DFT results

DFT (r2SCAN) run on rhombohedral Al₅Cu₂Rh₃ [R3̄m] finished: magnetic moment = 0.00 μB per atom
DFT (r2SCAN) run on tetragonal As₂Be₃GeTe₂ [P4̄m2] finished: magnetic moment = 0.00 μB per atom
DFT (r2SCAN) run on trigonal AlAsSi₂ [P3m1] finished: magnetic moment = 0.00 μB per atom
DFT (r2SCAN) run on InAlO3 [Pna21] finished: magnetic moment = 0.00 μB per atom
DFT (r2SCAN) run on rhombohedral B₃GeNa [R3̄m] finished: magnetic moment = 0.00 μB per atom
r2SCAN+rVV10 run on orthorhombic Bi₃OSr₆ [Cmc2₁] finished: magnetic moment = 0.00 μB per atom
DFT (r2SCAN) run on rhombohedral La₃N₇Th₄ [R3] finished: magnetic moment = 0.00 μB per atom
DFT (r2SCAN) run on MgGa2SnP4 [I-4] finished: magnetic moment = 0.00 μB per atom
r2SCAN+U run on monoclinic Co₄Mn₅O₁₀ [Cc] finished: magnetic moment = 0.11 μB per atom
DFT (r2SCAN) run on NbMn2P12 [C2/c] finished: magnetic moment = 0.00 μB per atom
DFT (r2SCAN) run on cubic Mg₄N₁₂OP₆ [I4̄3m] finished: magnetic moment = 0.00 μB per atom
DFT (r2SCAN) run on hexagonal B₄Sc₃Zn [P6̄m2] finished: magnetic moment = 0.00 μB per atom
DFT (r2SCAN) run on Ba4CaTiNb2O12 [R-3m] finished: magnetic moment = 0.00 μB per atom
DFT (r2SCAN) run on Zn3CoS4 [I-42m] finished: magnetic moment = 0.00 μB per atom
hybrid DFT (HSE06) run on monoclinic Au₂HfMgS₄ [P2/m] finished: magnetic moment = 0.00 μB per atom
DFT (r2SCAN) run on Nb2VMoSe6 [P6322] finished: magnetic moment = 0.30 μB per atom
hybrid DFT (HSE06) run on monoclinic GaLiN₄Zn₄ [C2] finished: magnetic moment = 0.00 μB per atom
hybrid DFT (HSE06) run on HgZnTe2 [R3m] finished: magnetic moment = 0.00 μB per atom
HSE06+D3 run on rhombohedral platinum disulfide [R3̄m] finished: magnetic moment = 0.00 μB per atom
DFT (r2SCAN) run on monoclinic Cs₃GaS₃ [C2/m] finished: magnetic moment = 0.00 μB per atom
DFT (r2SCAN) run on hexagonal Os₆RuW [P6̄m2] finished: magnetic moment = 0.00 μB per atom
r2SCAN+rVV10 run on orthorhombic Cs₃I₅TeZr [Cmmm] finished: magnetic moment = 0.00 μB per atom
DFT (r2SCAN) run on trigonal B₂K₃Nb₃O₁₂ [P31m] finished: magnetic moment = 0.00 μB per atom
DFT-PBEsol run on monoclinic sodium niobate [Pc] finished: magnetic moment = 0.00 μB per atom